- NaBiO2 (space group No. 9): HSE06 calculated minimum direct band gap 2.27 eV
- Gd2NbPt5Se (space group P4/nmm): r2SCAN crystal density 14.09 g/cm^3, ΔE vs. competing phases 22 meV atom⁻¹, atomization energy per atom 6.21 eV atom⁻¹, electronic DOS g(EF) 0.28 per eV per atom
- LaCo3Ni2 (space group P6/mmm), double counting: fixed, kelvin: 600: PBEsol+DMFT at 600 K with a fixed double counting DMFT magnetic-ion character of the band-edge states (lesser of the two edge values, 0 if there is no gap or a broad band defines it) 0.0 %
- ordered CsGa0.5Al0.5H2 (space group No. 38): HSE06 calculated Eg 1.51 eV
- Ir3TeBr7 (space group R3m): r²SCAN+rVV10 volume 26.4 Å³/atom
- Na4CuAs2 (space group No. 166): PBE crystal density 2.76 g/cm^3, ΔE vs. competing phases 72 meV atom⁻¹, atomization energy per atom 2.29 eV atom⁻¹, electronic DOS g(EF) 0.52 per eV per atom
- TiN: anisotropic Eliashberg theory in PBEsol critical temperature within the anisotropic Migdal–Eliashberg formalism 9.1 K [measured: superconducting temperature 5.49 K]
- VCo3 (space group Fm-3m): r2SCAN formation enthalpy -0.01 eV atom⁻¹
- Li2CrSiN4 (space group I-4): r2SCAN net magnetization 0.00 μB per atom
- FeZrBr6 (space group C2/c): r²SCAN+U volume 31.7 Å³/atom
- Sr5CaSn3 (space group No. 44): r2SCAN volume 41.6 Å³/atom
- NaCl-type AgI: r2SCAN formation enthalpy -0.27 eV atom⁻¹ [measured: AgI (hexagonal, P63mc): formation enthalpy -62 kJ/mol (298 K)]
- MgAl2H8 (space group No. 5), without spin polarization: vdW-DF-cx volume 10.8 Å³/atom
- Cs2KCd3As3 (space group P63/mcm): r²SCAN+rVV10 volume 32.9 Å³/atom
- Na6Fe(SO4)(OH)6 (space group No. 146): r2SCAN formation enthalpy -1.41 eV atom⁻¹
- La2IrAs2 (space group No. 194): r2SCAN net magnetization 0.05 μB per atom